Relaxed structures from a DFT study of the reaction O-SiH2(NEt2)* + N2H4 → O-SiH2(NHNH2)* + HNEt2 (co-reactant's ligand exchange; following O-H* + SiH2(NEt2)2 → O-SiH2(NEt2)* + HNEt2; the grafted Si is bonded to one O of the surface) on α-cristobalite SiO2(101) with 4.9 single silanols per nm²

They can include metastable forms, forms that only their symmetry keeps from distorting, and reference structures, such as a clean host or a free molecule. Many lattices were held, and may come from another functional. Learned potentials proposed many of the starting structures, and made any amorphous part.

A slab (4 C, 31 H, 3 N, 64 O and 33 Si atoms), relaxed in r2SCAN+rVV10 with the first 40 atoms held:
135
Lattice="12.8567 0 0 -2.0524 12.6918 0 0 0 27.5" pbc="T T F"
H 7.08 2.814 6
H 3.353 5.987 6
H -0.375 9.16 6
H 8.755 12.333 6
H 1.73 0.184 6.474
H 10.859 3.357 6.474
H 7.132 6.53 6.474
H 3.405 9.703 6.474
O 5.86 1.102 7.332
O 2.133 4.275 7.332
O 11.262 7.448 7.332
O 7.535 10.621 7.332
Si 6.589 2.542 7.355
Si 2.862 5.715 7.355
Si -0.866 8.888 7.355
Si 8.264 12.061 7.355
Si 2.254 0.294 7.843
O 9.266 0.518 7.774
Si 11.383 3.467 7.843
O 5.539 3.691 7.774
Si 7.656 6.64 7.843
O 1.812 6.864 7.774
Si 3.929 9.813 7.843
O 10.942 10.037 7.774
O 0 2.816 7.898
O 9.129 5.989 7.898
O 5.402 9.162 7.898
O 1.675 12.335 7.898
Si 5.232 0.017 8.345
O 2.383 1.84 8.29
Si 1.505 3.19 8.345
O 11.512 5.013 8.29
Si 10.634 6.363 8.345
O 7.785 8.186 8.29
Si 6.907 9.536 8.345
O 4.058 11.358 8.29
O 7.806 2.577 8.414
O 4.078 5.75 8.414
O 0.351 8.923 8.414
O 9.48 12.096 8.414
Si 9.106 1.721 8.852
O 10.41 2.677 8.865
Si 5.37 4.887 8.85
O 6.679 5.84 8.869
Si 1.656 8.07 8.857
O 2.958 9.024 8.866
Si 10.776 11.239 8.852
O -0.772 12.189 8.868
O 5.294 0.655 9.822
O 1.573 3.83 9.82
O 6.902 10.184 9.82
O 10.642 6.956 9.859
O 5.099 4.277 10.319
O 10.542 10.677 10.349
O 8.935 1.148 10.352
O 1.494 7.542 10.379
O 0.11 2.14 11.197
O 1.807 11.631 11.187
Si 4.622 0.366 11.252
Si 0.907 3.548 11.251
Si 10.018 6.734 11.336
O 5.575 8.467 11.3
Si 6.293 9.919 11.286
O 9.203 5.344 11.367
O 3.568 1.547 11.573
O -0.109 4.761 11.573
O 9.059 7.973 11.719
O 5.242 11.09 11.659
Si 5.652 4.43 11.832
Si 9.42 1.368 11.882
O 7.12 3.775 11.919
Si 1.989 7.733 11.913
Si 11.087 10.87 11.861
O -0.299 10.224 11.989
O 10.895 0.75 12.123
O 5.79 5.99 12.216
O 3.458 7.123 12.157
Si 12.443 1.117 12.348
O 9.528 2.923 12.292
O 7.499 10.006 12.35
O -1.626 12.433 12.258
O 5.765 0.393 12.398
O 2.05 3.544 12.395
Si 8.591 4.247 12.406
O 11.217 6.702 12.448
Si 5.031 7.4 12.401
O 2.061 9.282 12.384
Si 1.214 10.663 12.35
Si 3.362 2.654 12.738
Si -0.279 5.86 12.741
O 8.374 0.568 12.821
O 4.636 3.644 12.829
O 0.94 6.912 12.838
Si 8.781 9.145 12.814
Si 5.059 12.259 12.762
O 10.09 10.105 12.878
O 1.28 11.482 13.747
O -0.183 1.836 13.802
O 8.464 4.803 13.898
O 5.277 7.977 13.898
H 3.192 0.912 14.098
H 0.735 1.821 14.116
O 3.029 1.87 14.132
H -0.436 4.14 14.14
O -0.41 5.107 14.183
H 6.199 8.104 14.174
O 4.869 11.587 14.219
O 8.373 8.56 14.262
H 9.164 5.206 14.477
H 10.937 7.246 14.491
H 1.905 11.216 14.5
H 9.09 8.131 14.804
H 1.076 8.99 14.991
H 3.624 9.216 15.044
N 10.481 7.289 15.4
N 10.116 5.941 15.731
H 1.941 7.607 15.66
Si 4.262 11.847 15.702
C 1.702 8.66 15.825
H 5.941 0.574 15.906
H 10.941 5.38 15.931
C 2.993 9.46 15.904
N 2.788 10.929 15.894
H 11.159 7.667 16.06
H 9.513 5.974 16.546
H 1.117 8.732 16.747
H 0.846 11.016 16.676
H 5.293 11.414 16.675
H 1.744 12.517 16.745
H 3.557 9.154 16.798
C 1.833 11.436 16.898
C 2.211 11.149 18.345
H 2.272 10.076 18.542
H 3.179 11.591 18.599
H 1.462 11.57 19.021

A slab (20 H, 2 N, 64 O and 33 Si atoms), relaxed in r2SCAN+rVV10 with the first 40 atoms held:
119
Lattice="12.8567 0 0 -2.0524 12.6918 0 0 0 27.5" pbc="T T F"
H 7.08 2.814 6
H 3.353 5.987 6
H -0.375 9.16 6
H 8.755 12.333 6
H 1.73 0.184 6.474
H 10.859 3.357 6.474
H 7.132 6.53 6.474
H 3.405 9.703 6.474
O 5.86 1.102 7.332
O 2.133 4.275 7.332
O 11.262 7.448 7.332
O 7.535 10.621 7.332
Si 6.589 2.542 7.355
Si 2.862 5.715 7.355
Si -0.866 8.888 7.355
Si 8.264 12.061 7.355
Si 2.254 0.294 7.843
O 9.266 0.518 7.774
Si 11.383 3.467 7.843
O 5.539 3.691 7.774
Si 7.656 6.64 7.843
O 1.812 6.864 7.774
Si 3.929 9.813 7.843
O 10.942 10.037 7.774
O 0 2.816 7.898
O 9.129 5.989 7.898
O 5.402 9.162 7.898
O 1.675 12.335 7.898
Si 5.232 0.017 8.345
O 2.383 1.84 8.29
Si 1.505 3.19 8.345
O 11.512 5.013 8.29
Si 10.634 6.363 8.345
O 7.785 8.186 8.29
Si 6.907 9.536 8.345
O 4.058 11.358 8.29
O 7.806 2.577 8.414
O 4.078 5.75 8.414
O 0.351 8.923 8.414
O 9.48 12.096 8.414
Si 9.109 1.722 8.848
O 10.409 2.679 8.864
Si 5.378 4.891 8.854
O 6.679 5.849 8.865
Si 1.649 8.066 8.853
O 2.955 9.017 8.868
Si 10.777 11.238 8.853
O -0.773 12.189 8.867
O 5.267 0.632 9.836
O 1.545 3.835 9.822
O 10.672 7.015 9.818
O 6.903 10.161 9.836
O 8.939 1.153 10.348
O 1.435 7.49 10.349
O 10.541 10.671 10.346
O 5.19 4.307 10.35
O 0.128 2.134 11.224
O 9.176 5.365 11.199
Si 4.609 0.388 11.287
Si 0.886 3.565 11.264
Si 9.988 6.765 11.251
O 5.462 8.542 11.325
Si 6.266 9.95 11.302
O 1.76 11.672 11.276
O 3.591 1.606 11.6
O -0.155 4.755 11.599
O 8.982 7.977 11.592
O 5.281 11.179 11.655
Si 9.434 1.401 11.87
Si 5.668 4.518 11.885
Si 1.911 7.678 11.884
Si 11.066 10.848 11.869
O -0.322 10.206 12.011
O 10.896 0.771 12.128
O 7.147 3.918 12.128
O 3.382 7.051 12.103
O 9.563 2.972 12.224
Si 8.69 4.324 12.348
O 5.774 6.088 12.25
O 2.035 9.231 12.308
O -1.652 12.408 12.274
O 5.765 0.428 12.421
Si 12.451 1.11 12.371
O 2.043 3.595 12.395
O 11.142 6.745 12.386
Si 4.916 7.448 12.392
O 7.45 9.961 12.403
Si 1.198 10.621 12.384
Si -0.397 5.877 12.742
O 8.367 0.667 12.827
Si 3.361 2.722 12.751
O 4.629 3.726 12.842
O 0.87 6.88 12.84
Si 8.759 9.082 12.757
O 10.039 10.069 12.849
Si 5.076 12.324 12.785
O -0.173 1.814 13.826
O 8.916 5.022 13.807
O 1.357 11.293 13.843
O 5.025 8.046 13.905
H 9.822 4.977 14.147
H 0.733 1.764 14.167
O 3.015 1.99 14.166
O -0.745 5.148 14.159
H 5.913 8.285 14.204
O 8.422 8.342 14.167
O 4.952 11.645 14.234
H 3.385 1.109 14.312
H -0.416 4.248 14.279
H 8.7 7.422 14.259
H 1.824 10.712 14.521
H 3.166 8.959 14.784
N 2.744 9.595 15.462
Si 4.367 11.696 15.76
H 3.257 12.672 15.785
H 2.12 9.059 16.058
N 3.774 10.173 16.27
H 4.41 9.485 16.657
H 5.452 12.032 16.702

A slab (20 H, 2 N, 64 O and 33 Si atoms), relaxed in r2SCAN+rVV10 with the first 40 atoms held:
119
Lattice="12.8567 0 0 -2.0524 12.6918 0 0 0 27.5" pbc="T T F"
H 7.08 2.814 6
H 3.353 5.987 6
H -0.375 9.16 6
H 8.755 12.333 6
H 1.73 0.184 6.474
H 10.859 3.357 6.474
H 7.132 6.53 6.474
H 3.405 9.703 6.474
O 5.86 1.102 7.332
O 2.133 4.275 7.332
O 11.262 7.448 7.332
O 7.535 10.621 7.332
Si 6.589 2.542 7.355
Si 2.862 5.715 7.355
Si -0.866 8.888 7.355
Si 8.264 12.061 7.355
Si 2.254 0.294 7.843
O 9.266 0.518 7.774
Si 11.383 3.467 7.843
O 5.539 3.691 7.774
Si 7.656 6.64 7.843
O 1.812 6.864 7.774
Si 3.929 9.813 7.843
O 10.942 10.037 7.774
O 0 2.816 7.898
O 9.129 5.989 7.898
O 5.402 9.162 7.898
O 1.675 12.335 7.898
Si 5.232 0.017 8.345
O 2.383 1.84 8.29
Si 1.505 3.19 8.345
O 11.512 5.013 8.29
Si 10.634 6.363 8.345
O 7.785 8.186 8.29
Si 6.907 9.536 8.345
O 4.058 11.358 8.29
O 7.806 2.577 8.414
O 4.078 5.75 8.414
O 0.351 8.923 8.414
O 9.48 12.096 8.414
Si 9.109 1.722 8.848
O 10.409 2.678 8.864
Si 5.377 4.891 8.854
O 6.679 5.848 8.866
Si 1.649 8.066 8.854
O 2.956 9.017 8.868
Si 10.776 11.238 8.853
O -0.773 12.188 8.867
O 5.275 0.63 9.838
O 1.542 3.833 9.823
O 10.673 7.014 9.819
O 6.903 10.161 9.835
O 8.938 1.152 10.347
O 5.185 4.304 10.349
O 10.53 10.672 10.345
O 1.439 7.501 10.355
O 0.128 2.126 11.224
O 9.178 5.356 11.194
O 1.762 11.652 11.247
Si 4.608 0.37 11.282
Si 0.886 3.558 11.265
Si 9.988 6.758 11.25
O 5.471 8.527 11.317
Si 6.269 9.939 11.301
O 3.586 1.584 11.595
O -0.153 4.747 11.606
O 8.979 7.967 11.592
O 5.277 11.162 11.659
Si 9.431 1.397 11.869
Si 5.664 4.504 11.885
Si 1.91 7.685 11.893
Si 11.057 10.843 11.867
O -0.331 10.201 11.996
O 10.892 0.766 12.129
O 7.146 3.91 12.12
O 3.383 7.062 12.111
O 9.56 2.966 12.229
Si 8.687 4.319 12.345
O 5.766 6.073 12.259
O 2.029 9.238 12.326
O -1.659 12.401 12.277
O 5.752 0.395 12.429
Si 12.446 1.106 12.372
O 2.048 3.582 12.392
O 11.141 6.737 12.385
Si 4.922 7.442 12.393
O 7.452 9.954 12.402
Si 1.184 10.624 12.37
Si 3.36 2.699 12.748
Si -0.396 5.873 12.745
O 8.359 0.661 12.82
O 4.63 3.701 12.838
O 0.869 6.878 12.839
Si 8.757 9.071 12.758
Si 5.077 12.31 12.786
O 10.037 10.058 12.85
O -0.177 1.811 13.826
O 8.908 5.024 13.802
O 1.31 11.327 13.82
O 5.055 8.049 13.902
H 9.811 4.973 14.149
H 0.729 1.764 14.166
O 3.014 1.959 14.157
O -0.745 5.15 14.165
H 5.956 8.213 14.216
O 8.415 8.326 14.165
O 4.981 11.642 14.242
H 3.319 1.046 14.259
H -0.417 4.25 14.289
H 8.698 7.407 14.255
H 1.948 10.859 14.451
H 3.452 9.298 14.787
N 3.121 10.069 15.369
Si 4.285 11.33 15.677
H 3.547 12.502 16.189
H 1.592 9.355 16.456
N 2.551 9.642 16.625
H 5.337 10.902 16.627
H 3.056 8.833 16.973

A slab (20 H, 2 N, 64 O and 33 Si atoms), relaxed in r2SCAN+rVV10 with the first 40 atoms held:
119
Lattice="12.8567 0 0 -2.0524 12.6918 0 0 0 27.5" pbc="T T F"
H 7.08 2.814 6
H 3.353 5.987 6
H -0.375 9.16 6
H 8.755 12.333 6
H 1.73 0.184 6.474
H 10.859 3.357 6.474
H 7.132 6.53 6.474
H 3.405 9.703 6.474
O 5.86 1.102 7.332
O 2.133 4.275 7.332
O 11.262 7.448 7.332
O 7.535 10.621 7.332
Si 6.589 2.542 7.355
Si 2.862 5.715 7.355
Si -0.866 8.888 7.355
Si 8.264 12.061 7.355
Si 2.254 0.294 7.843
O 9.266 0.518 7.774
Si 11.383 3.467 7.843
O 5.539 3.691 7.774
Si 7.656 6.64 7.843
O 1.812 6.864 7.774
Si 3.929 9.813 7.843
O 10.942 10.037 7.774
O 0 2.816 7.898
O 9.129 5.989 7.898
O 5.402 9.162 7.898
O 1.675 12.335 7.898
Si 5.232 0.017 8.345
O 2.383 1.84 8.29
Si 1.505 3.19 8.345
O 11.512 5.013 8.29
Si 10.634 6.363 8.345
O 7.785 8.186 8.29
Si 6.907 9.536 8.345
O 4.058 11.358 8.29
O 7.806 2.577 8.414
O 4.078 5.75 8.414
O 0.351 8.923 8.414
O 9.48 12.096 8.414
Si 10.78 11.239 8.848
Si 9.108 1.722 8.851
O 10.41 2.676 8.865
Si 5.377 4.894 8.86
O 6.682 5.847 8.865
Si 1.642 8.063 8.85
O 2.953 9.013 8.87
O -0.772 12.192 8.867
O 5.27 0.631 9.837
O 1.55 3.837 9.82
O 10.69 7.013 9.816
O 6.917 10.121 9.856
O 1.356 7.49 10.331
O 10.562 10.672 10.343
O 8.937 1.16 10.356
O 5.194 4.339 10.37
O 0.146 2.112 11.203
O 9.217 5.333 11.19
Si 10.018 6.74 11.247
Si 4.637 0.362 11.293
Si 0.895 3.548 11.258
Si 6.297 9.887 11.332
O 1.81 11.631 11.276
O 5.493 8.489 11.366
O 3.598 1.554 11.63
O -0.16 4.717 11.609
O 9.003 7.947 11.585
O 5.321 11.13 11.676
Si 1.917 7.618 11.842
Si 9.439 1.384 11.881
Si 5.667 4.53 11.912
O 3.382 6.962 11.887
Si 11.098 10.851 11.859
O -0.292 10.206 12.011
O 10.909 0.763 12.118
O 7.155 3.934 12.129
O 9.552 2.95 12.265
O 2.057 9.169 12.291
O -1.626 12.407 12.276
O 5.801 0.394 12.415
Si 12.464 1.104 12.359
O 2.055 3.569 12.385
Si 8.7 4.319 12.351
O 5.752 6.077 12.362
O 11.17 6.733 12.381
Si 4.843 7.424 12.418
O 7.48 9.892 12.446
Si 1.244 10.56 12.354
Si -0.382 5.85 12.747
O 8.395 0.619 12.843
Si 3.369 2.698 12.754
O 4.645 3.684 12.844
O 0.904 6.826 12.832
Si 8.825 9.049 12.755
O 10.07 10.074 12.834
Si 5.101 12.278 12.794
O -0.163 1.816 13.812
O 8.931 5.053 13.796
O 1.408 11.245 13.829
O 4.659 8.036 13.879
H 0.75 1.79 14.138
H 9.841 5.011 14.13
O 3.003 1.988 14.178
O -0.752 5.129 14.163
H 8.719 7.316 14.152
O 8.684 8.284 14.19
O 4.929 11.621 14.243
H 3.38 1.113 14.331
H -0.43 4.226 14.285
H 1.887 10.727 14.485
H 5.331 8.293 14.58
H 7.226 8.8 15.425
H 3.476 10.242 15.717
Si 4.715 11.055 15.747
N 6.296 8.813 15.845
N 5.987 10.102 16.365
H 6.273 8.132 16.599
H 4.621 12.19 16.689
H 6.701 10.499 16.96

A slab (20 H, 2 N, 64 O and 33 Si atoms), relaxed in r2SCAN+rVV10 with the first 40 atoms held:
119
Lattice="12.8567 0 0 -2.0524 12.6918 0 0 0 27.5" pbc="T T F"
H 7.08 2.814 6
H 3.353 5.987 6
H -0.375 9.16 6
H 8.755 12.333 6
H 1.73 0.184 6.474
H 10.859 3.357 6.474
H 7.132 6.53 6.474
H 3.405 9.703 6.474
O 5.86 1.102 7.332
O 2.133 4.275 7.332
O 11.262 7.448 7.332
O 7.535 10.621 7.332
Si 6.589 2.542 7.355
Si 2.862 5.715 7.355
Si -0.866 8.888 7.355
Si 8.264 12.061 7.355
Si 2.254 0.294 7.843
O 9.266 0.518 7.774
Si 11.383 3.467 7.843
O 5.539 3.691 7.774
Si 7.656 6.64 7.843
O 1.812 6.864 7.774
Si 3.929 9.813 7.843
O 10.942 10.037 7.774
O 0 2.816 7.898
O 9.129 5.989 7.898
O 5.402 9.162 7.898
O 1.675 12.335 7.898
Si 5.232 0.017 8.345
O 2.383 1.84 8.29
Si 1.505 3.19 8.345
O 11.512 5.013 8.29
Si 10.634 6.363 8.345
O 7.785 8.186 8.29
Si 6.907 9.536 8.345
O 4.058 11.358 8.29
O 7.806 2.577 8.414
O 4.078 5.75 8.414
O 0.351 8.923 8.414
O 9.48 12.096 8.414
Si 9.109 1.722 8.848
O 10.409 2.679 8.865
Si 5.378 4.891 8.854
O 6.679 5.849 8.866
Si 1.649 8.066 8.852
O 2.956 9.017 8.869
Si 10.777 11.238 8.852
O -0.773 12.189 8.868
O 5.267 0.632 9.836
O 1.544 3.835 9.823
O 10.672 7.016 9.818
O 6.901 10.16 9.836
O 8.94 1.15 10.347
O 1.434 7.488 10.347
O 10.541 10.667 10.344
O 5.19 4.309 10.351
O 0.131 2.132 11.226
O 9.181 5.361 11.199
Si 4.611 0.387 11.288
Si 0.888 3.564 11.265
Si 9.989 6.764 11.251
O 5.467 8.537 11.328
Si 6.269 9.947 11.305
O 1.763 11.671 11.277
O 3.592 1.604 11.602
O -0.154 4.753 11.603
O 8.981 7.973 11.594
O 5.28 11.172 11.663
Si 9.438 1.397 11.869
Si 5.671 4.517 11.886
Si 1.913 7.676 11.881
Si 11.07 10.843 11.865
O -0.317 10.201 12.004
O 10.899 0.767 12.127
O 7.15 3.916 12.127
O 3.383 7.044 12.095
O 9.565 2.968 12.224
Si 8.693 4.32 12.348
O 5.776 6.086 12.257
O 2.042 9.229 12.303
O -1.647 12.404 12.269
O 5.769 0.428 12.42
Si 12.455 1.105 12.371
O 2.046 3.595 12.396
O 11.144 6.746 12.386
Si 4.915 7.444 12.393
O 7.454 9.96 12.404
Si 1.201 10.616 12.382
Si -0.395 5.878 12.744
O 8.372 0.662 12.827
Si 3.363 2.721 12.752
O 4.632 3.724 12.842
O 0.873 6.88 12.84
Si 8.763 9.08 12.759
O 10.044 10.065 12.848
Si 5.078 12.322 12.788
O -0.168 1.802 13.829
O 8.919 5.017 13.808
O 1.356 11.282 13.844
O 5.012 8.043 13.907
H 9.826 4.975 14.145
H 0.74 1.756 14.165
O 3.016 1.994 14.169
O -0.746 5.156 14.163
H 5.896 8.291 14.21
O 8.428 8.343 14.171
O 4.95 11.652 14.241
H 3.395 1.119 14.323
H -0.405 4.262 14.295
H 8.702 7.422 14.261
H 1.831 10.701 14.519
H 3.187 8.958 14.823
N 2.747 9.607 15.476
H 5.283 0.011 15.747
Si 4.344 11.732 15.758
H 2.112 9.084 16.073
N 3.753 10.215 16.291
H 4.383 9.546 16.717
H 5.412 12.093 16.711

A slab (20 H, 2 N, 64 O and 33 Si atoms), relaxed in r2SCAN+rVV10 with the first 40 atoms held:
119
Lattice="12.8567 0 0 -2.0524 12.6918 0 0 0 27.5" pbc="T T F"
H 7.08 2.814 6
H 3.353 5.987 6
H -0.375 9.16 6
H 8.755 12.333 6
H 1.73 0.184 6.474
H 10.859 3.357 6.474
H 7.132 6.53 6.474
H 3.405 9.703 6.474
O 5.86 1.102 7.332
O 2.133 4.275 7.332
O 11.262 7.448 7.332
O 7.535 10.621 7.332
Si 6.589 2.542 7.355
Si 2.862 5.715 7.355
Si -0.866 8.888 7.355
Si 8.264 12.061 7.355
Si 2.254 0.294 7.843
O 9.266 0.518 7.774
Si 11.383 3.467 7.843
O 5.539 3.691 7.774
Si 7.656 6.64 7.843
O 1.812 6.864 7.774
Si 3.929 9.813 7.843
O 10.942 10.037 7.774
O 0 2.816 7.898
O 9.129 5.989 7.898
O 5.402 9.162 7.898
O 1.675 12.335 7.898
Si 5.232 0.017 8.345
O 2.383 1.84 8.29
Si 1.505 3.19 8.345
O 11.512 5.013 8.29
Si 10.634 6.363 8.345
O 7.785 8.186 8.29
Si 6.907 9.536 8.345
O 4.058 11.358 8.29
O 7.806 2.577 8.414
O 4.078 5.75 8.414
O 0.351 8.923 8.414
O 9.48 12.096 8.414
Si 9.111 1.723 8.847
O 10.41 2.68 8.867
Si 5.377 4.89 8.857
O 6.68 5.847 8.866
Si 1.649 8.064 8.857
O 2.953 9.021 8.867
Si 10.775 11.237 8.851
O -0.772 12.187 8.869
O 1.541 3.875 9.796
O 10.68 7.017 9.817
O 6.934 10.159 9.833
O 5.212 0.623 9.853
O 10.518 10.67 10.339
O 8.954 1.154 10.351
O 5.197 4.296 10.354
O 1.455 7.483 10.353
O 0.226 2.111 11.204
Si 0.908 3.581 11.24
O 9.207 5.351 11.198
Si 4.634 0.398 11.345
Si 10.01 6.757 11.254
O 5.489 8.525 11.302
Si 6.301 9.921 11.294
O 1.831 11.664 11.43
O -0.181 4.719 11.598
O 8.996 7.96 11.603
O 5.317 11.159 11.63
O 3.629 1.591 11.768
Si 11.081 10.826 11.849
Si 9.499 1.395 11.857
Si 5.703 4.518 11.881
Si 1.941 7.655 11.892
O -0.318 10.151 11.927
O 10.969 0.784 12.091
O 7.178 3.899 12.116
O 3.42 7.041 12.093
O 9.594 2.96 12.233
O 5.823 6.086 12.23
O 2.098 3.677 12.321
Si 8.718 4.312 12.345
O 2.04 9.205 12.321
O -1.605 12.381 12.26
O 5.872 0.455 12.407
Si 12.528 1.1 12.351
O 11.165 6.74 12.386
Si 4.952 7.441 12.392
O 7.473 9.946 12.406
Si 1.164 10.562 12.428
Si -0.383 5.855 12.739
Si 5.165 12.305 12.748
O 8.471 0.62 12.834
Si 3.364 2.806 12.82
O 0.903 6.827 12.825
Si 8.784 9.07 12.765
O 10.06 10.061 12.849
O 4.685 3.743 12.879
O -0.098 1.811 13.801
O 8.937 5.005 13.808
O 5.096 8.036 13.893
O 1.067 11.106 13.94
H 0.827 1.846 14.103
H 9.849 4.979 14.135
O -0.746 5.129 14.155
H 5.992 8.218 14.204
O 8.457 8.337 14.181
O 5.01 11.623 14.209
O 2.866 2.27 14.258
H -0.41 4.231 14.275
H 8.722 7.412 14.264
H 1.744 11.719 14.308
H 5.12 0.786 14.419
H 3.352 1.843 15.015
N 4.921 0.142 15.18
Si 4.228 11.822 15.613
H 3.724 10.543 16.148
N 4.101 0.804 16.15
H 3.42 0.139 16.506
H 5.077 12.497 16.626
H 4.654 1.151 16.932
